{"formula": "Se3 Sr1", "sg": "Aea2, no. 41", "xc": "r²SCAN+rVV10 shifted to the HSE06 gap", "refractive index n along [100] at λ = 589 nm": 2.67, "real part of the refractive index for E ∥ b at 589 nm": 3.09, "refractive index n in the crystallographic c direction at λ = 589 nm": 3.03}